First-principles data

With r2SCAN ΔSCF on r2SCAN+rVV10 geometries, we obtain for a Cl atom (bonded to In of the surface) of the adsorbed product of the step HfCl4 → HfCl3* + Cl* on bare, unpassivated (110) InAs (0.64 nm⁻² coverage) (remark: its lab check passed, but had no case like this; the product may have lower forms) a core-level Cl 2p3/2 binding energy (from the vacuum level of the adsorbate-free surface, calibrated to one measured line) of 202.41 eV.
Calculations on scission of surface-bound Al(CH3)Cl2 into surface-bound AlCl2 and CH3 on Rh(100) with RPBE//rev-vdW-DF2 (remark: the saddle is mainly another motion than the bond's breaking) yield an activation barrier from the adsorbed reactant of 0.12 eV and an energy of the transition state relative to the gas-phase reactant of -0.97 eV.
Calculations on an O atom (bonded to 2 In and 1 Zn; 3.42 Å from the defect) at an O vacancy (charge 0; the missing O was bonded to 2 In and 2 Zn; nearest metals Zn at 1.6 Å, In at 1.9 Å, In at 2.4 Å, Zn at 2.6 Å and Ga at 3.3 Å) in non-crystalline In–Ga–Zn oxide with [In]:[Ga]:[Zn] = 1:1:2 with HSE06 on r2SCAN geometries (remark: such values missed their lab check; a learned potential made the glass) yield a quadrupole coupling C_Q of ¹⁷O of 4.03 MHz.
Calculations on Ta substituting for Sc at the Σ3 (112)[1-10] symmetric tilt grain boundary in L12 Al3Sc (0.61 solute atoms per nm²) with r2SCAN + Landauer transport (remark: this method missed its lab check on pure metals' clean boundaries; may not be converged) yield a specific resistance added to the clean boundary's of 0.030 fΩ m², a specific resistance of 1.81 fΩ m², a mean electron reflection probability of 50.4 % and a Landauer conductance per area of 0.2786 ×10¹⁵ S/m².
Calculations on the band of the rock of CH3 bonded to C (mixed with the wag of CH2 bonded to C and Zn; the 2nd highest in wavenumber of 4 such; one mode per cell) at the reacting site before the step ZnEt* → Zn* + Et* (earlier: ZnEt2 dissociates at its bond to Et) on clean Ru(0001) (cell area 1.0 nm²) with rev-vdW-DF2 (remark: not checked against measurements) yield an infrared intensity (per cell, field normal to the surface) of 44 km/mol.
Calculations on the reaction SiCl3* → SiCl2* + Cl* on Ni-terminated δ-Ni2Si(100) (axes b < a < c) precovered with 13.4 Si per nm² (surface cell area 1.05 nm²) with rev-vdW-DF2 (remark: this method missed its lab check on clean surfaces' barriers; the surface itself rearranges; the layer rearranges into a higher form than its reference, and a lower one may exist; the barrier may be too high, as the path starts above the reactants' lowest state; the saddle has no imaginary mode on a rigid slab) yield a reverse activation barrier from the separately adsorbed products of 1.26 eV.
Calculations on wz-ZnO with Y and compensating vacancies on 4.17% and 2.08% of the cation lattice sites, respectively (no applied stress, one SQS realization with cell contents Zn45Y2O48) with r2SCAN+rVV10 yield a mean Bader charge of Zn of 1.28 e, a mean Bader charge of Y of 2.19 e and a mean Bader charge of O of -1.30 e.
Calculations on a substitutional Fe impurity at the Ga site neighboring a substitutional Cl impurity at the O site in β-gallium(III) oxide (charge +1, spin 5/2, on the O site with 3 Ga at a mean 1.91 Å and the Ga site with 6 O at a mean 2.00 Å, about C1 symmetry, nucleus: O with 2 Ga at 1.84 to 1.85 Å and 1 Fe at 1.93 Å, 1.93 Å from the atom with the most spin) with HSE06 yield a net p spin on the atom (in its PAW sphere) of 0.100 electrons.
With r2SCAN+rVV10, we obtain for one Ca atom on free-standing monolayer 1T-HfS2 with one S vacancy in the upper face (at the transition state for passing through) (remark: the spin state depends on the k-mesh) a Hirshfeld moment of Ca of 0.00 μB and a net spin moment of 0.0 μB.
Calculations on gaseous SbMe2(OSiMe3) (name: dimethyl(trimethylsiloxo)antimony) with ωB97M-V//ωB97X-D3(BJ) (remark: not checked against measurements; the ion is at best metastable) yield an adiabatic electron affinity of -0.01 eV and an anion vertical detachment energy of 1.25 eV.
Calculations on a surface Hf atom (bonded to 5 O, and to N of the adsorbate; 0.8 Å below the adsorbate-free surface's top heavy atom) beside reacted SiH(NMe2)3 (split into C4H13N2Si (on Hf and O) and C2H6N (on Hf)) on bare monoclinic HfO2(001) (coverage 0.95 per nm²) with PBEsol ΔSCF on r2SCAN+rVV10 geometries (remark: its lab check passed, but had no case like this; the surface is metastable, as it has a lower form; its calibration, in a metal, may not carry over; other products may be lower; less sure for a transition metal in a compound) yield a core-level Hf 4f7/2 binding energy (from the vacuum level of the adsorbate-free surface, calibrated to one measured line) of 21.58 eV.
With HSE06, we obtain for interstitial Ta in BN (space group F-43m) (remark: a lower state may be missing; not converged with the cell's size; the guest may have taken a host atom's site; this method missed its lab check on levels) a zero phonon line (hole capture at charge 0) of 3.57 eV, a relaxation energy (hole capture at charge 0) of 0.83 eV, a mean phonon energy (hole capture at charge 0) of 78 meV, a lower bound on the Huang Rhys factor (hole capture at charge 0) of 10.7, a classical barrier to nonradiative capture (hole capture at charge 0) of 2.24 eV and an emission peak if radiative (hole capture at charge 0) of 2.73 eV.
Calculations on the band of the wag of H bonded to Mo and Si (the lower in wavenumber of 2 such; one mode per cell) at the reacting site before the step SiH2Cl* → SiH2* + Cl* (earlier: SiH2Cl2 dissociates at its bond to Cl) on bare Mo(110) (1.1 nm² cell) with r2SCAN+rVV10 (remark: not checked against measurements) yield an infrared intensity (per cell, field normal to the surface) of 0.0 km/mol.
With HSE06 ΔSCF on r2SCAN+rVV10 geometries, we obtain for a C atom (bonded to 3 H and C) of intact adsorbed MeCHO on amorphous Si2N2O with 1.7 NH2, 3.4 OH and 3.4 NH per nm² (coverage 0.85 per nm²) (remark: not checked against measurements; one small patch, and a learned potential made the glass; the surface is metastable, as it has a lower form; at best metastable, as a reacted form is lower) a core-level C 1s binding-energy shift (relative to C bonded to 3 H and C in gaseous MeCHO) of -1.28 eV.
With finite-field PBEsol, we obtain for those unreacted Si-H bonds that were held in place (4 per cell) around the step Si-H* + Hf(NEtMe)4 → Si-Hf(NEtMe)3* + HNEtMe on Si(111) slab with a single H atom adsorbed on every top-layer atom (cell area 1.2 nm²) (remark: not checked against measurements; the product may have lower forms; each bond is taken as a local mode) a summed infrared intensity of their stretches (after the step, field normal to the surface) of 52 km/mol.
Calculations on a substitutional Pd impurity at the Si site in MoSi2 (molybdenum disilicide) (space group I4/mmm) (chemical-potential range limited by precipitation of the pure elements or by vacancies forming spontaneously, without other compounds as competing phases) with PBEsol on r2SCAN geometries (remark: not checked against measurements; may not be converged with the cell's size) yield a solution energy (Mo-rich, Pd from bulk Pd) of 1.28 eV and a solution energy (Si-rich, Pd from bulk Pd) of 2.19 eV.
With TASK on r2SCAN geometries, we obtain for InGaZnO4:Sb (R3m, 25% substitution on the Zn site, [Sb] = 3.1×10²¹ cm⁻³) (crystal with Ga layers and Zn layers kept apart, neutral dopants (q = 0) in a periodic array, cell vectors fixed at the undoped r2SCAN lattice, site symmetry 1, no spin-orbit interaction) (remark: not checked against measurements; the host is distorted throughout the cell; another form is close in energy, and other methods may prefer it; its carriers are neither clearly free nor bound; the conduction band edge is ill-defined) a shift on doping of the lowest level into which the conduction band edge splits of -2.226 eV, a spectral weight of the lowest level into which the conduction band edge splits of 25 %, a shift on doping of the second-lowest level into which the conduction band edge splits of 0.542 eV and a spectral weight of the second-lowest level into which the conduction band edge splits of 66 %.
Calculations on the aqueous cleavage of the Si-O bond of Si((CH2)3NH2)(OH)2-OSiH3 (a cluster model of a low-k film or a silane's monolayer) by acid hydrolysis with H3O⁺ (3 added explicit waters, c(etchant) = 1 mol/L, along the associative path) with ωB97M-V/SMD//B3LYP-D4 (remark: this method missed its lab check; in ωB97M-V/SMD it lies below a neighboring minimum, so is no barrier from that side) yield a Gibbs energy of the second transition state relative to the separated reactants (H transfer, 25 °C) of 57.3 kJ/mol and a Gibbs energy of the third transition state relative to the separated reactants (Si-O breaks and H transfer, 25 °C) of 48.5 kJ/mol.
With r2SCAN molecular dynamics, we obtain for a lattice Mo atom given an initial recoil energy in MoS2 (molybdenum disulphide) (2H polytype, coordinated by 6 S, 150-atom supercell, T = 0 K, r2SCAN+rVV10 lattice parameters, recoil direction about 3° from [-1010] and 38° from the direction to a bonded neighbor, impact parameter 1.5 Å with the S atom 1.9 Å ahead) (remark: not checked against measurements) an energy stored in the relaxed damage (after a recoil of 46.9 eV) of 8.80 eV and an energy stored in the relaxed damage (after a recoil of 51.4 eV) of 11.62 eV.
Calculations on the etch step (*Ge)(*Si)(*SiH)Ge(OH) + H2O(g) + H2O(g) → (*Ge)(*SiH)Ge(OH)2 + *SiH + H2O(g) (H2O breaking the Ge-Si back bond, with a second H2O as the proton's relay) on Si0.5Ge0.5(100)-(2×1):H (one H per dimer atom) (at the Ge initially bonded to O (1.81 Å), Si (2.40 Å), Si (2.48 Å) and Ge (2.45 Å), breaking its 2.40 Å bond, 1.22 nm² cell) with transition-state theory on HSE06-D3(BJ)//r2SCAN+rVV10 (remark: r2SCAN+rVV10 missed its lab check on barriers; one random arrangement of the alloy) yield a log10 of the rate constant of crossing the barrier in s⁻¹ (from the adsorbed state, 25 °C) of -22.4, a log10 of the rate constant of crossing the barrier in s⁻¹ (from the adsorbed state, 250 °C) of -8.0 and a log10 of the rate constant of crossing the barrier in s⁻¹ (from the adsorbed state, 600 °C) of -0.3.
Calculations on an interstitial Mg atom in ordered In0.5Al0.5P (space group P-4m2) with DD-RSH-CAM (remark: a further charge may be stable; a lower state may be missing; the guest may have taken a host atom's site; this method missed its lab check) yield a lowest stable charge of 0.00 e.
With HSE06, we obtain for F on N's site next to Zn on Ga's site in wurtzite GaN (space group P63mc) (in its lowest form at each charge) (remark: not checked against measurements) a change in formation energy at a hydrostatic volume change of -1.5% (charge -1, Fermi level at the valence band top) of 122 meV, a change in formation energy at -2% biaxial strain in the (001) plane (charge -1, Fermi level at the valence band top) of -32 meV, a change in formation energy at -1% strain under uniaxial stress along [100] in the most favourable orientation (charge -1, Fermi level at the valence band top) of -98 meV and a change in formation energy at +1% strain under uniaxial stress along [100] in the most favourable orientation (charge -1, Fermi level at the valence band top) of -88 meV.
Calculations on an O atom (bonded to 3 Ga; 2.95 Å from the defect) at an O vacancy holding one H (charge +1; as H on metal; the missing O was bonded to 2 Ga and 1 Zn; nearest metals Ga at 1.7 Å, Zn at 2.0 Å, Ga at 2.5 Å, Ga at 2.8 Å and Ga at 3.2 Å) in amorphous Ga-Zn oxide (Ga:Zn = 5:1) with HSE06 on r2SCAN geometries (remark: such values missed their lab check; a learned potential made the glass) yield a quadrupole coupling C_Q of ¹⁷O of 5.55 MHz.
Calculations on zinc-blende-type ZnO alloyed with Mn at a cation fraction of 16.7% (no applied stress, one SQS realization with cell contents Zn40Mn8O48) with HSE06 on r2SCAN+rVV10 geometries (remark: not checked against measurements; a structure has almost no gap, so the k-mesh may be too coarse; an electronic state is unsure) yield an energy relative to the wurtzite phase of 23.6 meV per formula unit.
Calculations on an In atom (bonded to 5 O; 3.45 Å from the defect) at an O vacancy (charge 0; the missing O was bonded to 3 Ga; nearest metals Ga at 1.4 Å, Ga at 1.9 Å, Ga at 2.3 Å, In at 3.4 Å and Ga at 3.7 Å) in a-InGaO (In:Ga = 1:1) with LAK on r2SCAN geometries (remark: such values missed their lab check, which had only other elements; a learned potential made the glass) yield a quadrupole coupling C_Q of ¹¹⁵In of -145 MHz.
Calculations on interstitial B at the Σ5 (310)[001] symmetric tilt grain boundary in fluorite CoSi2 (one solute atom per 0.89 nm²) with PBEsol (remark: not checked against measurements; it's nearly two separate defects in one place) yield a segregation energy from its most stable form, which pushes one Co off its site into an interstice, in bulk CoSi2 (negative if bound) (most stable site) of -0.88 eV.
With ωB97X-D3(BJ), we obtain for the gas-phase protolysis Ni(EtCp)2 + HI → Ni(EtCp)I + EtCpH (EtCpH: 1-ethylcyclopentadiene) a H-C distance (new bond in the second product) of 1.11 Å and a H-C Mayer bond order (new bond in the second product) of 0.92.
With r2SCAN+rVV10, we obtain for the etch step CCl4(g) → CCl3 (on 2 Ti) + Cl (on 1 Ti), where the CCl3 is held only through its Cl, with no bond from its C to the surface (CCl4 breaking its C-Cl bond) on unpassivated TiC(100) surface (1.21 nm² surface cell) a zero-point correction to the activation barrier (from the adsorbed state) of -0.04 eV, a zero-point correction to the transition-state energy (relative to the separated reactants) of -0.03 eV, a zero-point correction to the adsorption energy before reaction of 0.02 eV and a zero-point correction to the reaction energy (from the separated reactants to the product) of -0.02 eV.
With PBEsol ΔSCF on HSE06 geometries, we obtain for a Si atom (bonded to 1 Cl at 2.07 Å, 2 Si at 2.36 to 2.43 Å and 1 Ge at 2.41 Å; bonded to the added Cl; 0.5 Å into the Si0.75Ge0.25 from the Si0.75Ge0.25/SiO2 interface at the channel's upper face) at a Si dangling bond (backed by two Si and one Ge) with added Cl (charge 0; 0.5 Å into the amorphous SiO2 from the Si0.75Ge0.25/SiO2 interface at the channel's upper face) in a stack of HfO2/SiO2 on s-Si0.75Ge0.25(001) (pseudomorphic to Si) (remark: atoms' shifts narrowly missed their lab check; one small model of the interface; the alloy is an ordered stand-in; the frozen core made Si's shifts 12% too large in test molecules) a core-level Si 2p binding-energy shift (relative to the mean line inside the Si0.75Ge0.25 without the defect) of 0.84 eV, an initial-state part of the Si 2p shift (relative to the mean line inside the Si0.75Ge0.25 without the defect) of 0.67 eV and a final-state (screening) part of the Si 2p shift (relative to the mean line inside the Si0.75Ge0.25 without the defect) of 0.17 eV.
Calculations on outward migration of hydrogen at Pt(111) (the weakest-bound atom of a 10.6 H atoms/nm² adlayer (5 per cell), others kept on the surface, from its most stable site 2.15–4.3 Å deep to its most stable site within 2.15 Å below the surface, tunnelling neglected) with BEEF-vdW + harmonic transition-state theory on rescaled rev-vdW-DF2 geometries and vibrations (remark: not checked against measurements) yield a log10 of the rate constant in s⁻¹ (200 °C) of 12.4, a log10 of the rate constant in s⁻¹ (300 °C) of 12.5 and a log10 of the rate constant in s⁻¹ (400 °C) of 12.6.
With ωB97M-V/SMD//B3LYP-D4 with 12 explicit outer waters, we obtain for [Mn(C3H2O4)(OH)(H2O)4]⁻ dissolved in water (octahedral, sextet, ligand bound by 1 carboxyl O; ligand, in any protonation state: malonate) a total intrinsic atomic orbital charge on the outer waters of -0.33 e.
With r2SCAN-D4//ωB97X-D3(BJ), we obtain for the encounter complex in the gas-phase protolytic reaction of Ti(NH2)Cl3 with NH3 yielding Ti(NH2)2Cl2 and HCl (singlet state) (remark: not checked against measurements) an enthalpy at 298 K relative to the separated reactants of -63.4 kJ/mol.